{"compound": "gaseous Zr(OMe)4(SMe2)", "system": "name: (dimethyl sulfide)tetramethoxozirconium", "method": "PBE0-D3(BJ)//ωB97X-D3(BJ)", "remark": "not checked against measurements; more diffuse functions might bind the anion more; the ion is at best metastable", "EA_ad [eV]": -0.50, "VDE (anion) [eV]": 0.29}